Calculated properties

1. aluminium (Al) [Fm-3m], substitutional Ge on the Al site at the (111) intrinsic stacking fault: r2SCAN (VASP) (remark: this method missed its lab check) change in fault energy per 1% of sites, estimated for a dilute random solid solution -4.2 mJ/m²
2. copper (Cu) [Fm-3m], substitutional Au solute on the Cu site at a coherent (111) twin boundary: DFT (r2SCAN) (remark: this method missed its lab check) change in fault energy per 1% of sites, estimated for a dilute random solid solution -0.2 mJ/m²
3. elemental ruthenium (Ru) [Fm-3m], substitutional Sb solute on the Ru site at a coherent (111) twin boundary: DFT (r2SCAN) (remark: this method missed its lab check; the reference site may not be converged) change in fault energy per 1% of sites, estimated for a dilute random solid solution 21.8 mJ/m²